{"formula": "cassiterite (stannic oxide)", "case": "point defect Ni_{Sn}, charge +1, spin 1/2, about C2v symmetry, nucleus: Ni with 6 O at 1.85 to 1.93 Å, part of the defect, 1.93 Å from the atom with the most spin", "xc": "HSE06", "remark": "not checked against measurements", "quadrupole coupling eQVzz/h of ⁶¹Ni [MHz]": -10.1, "field-gradient asymmetry η": 0.70}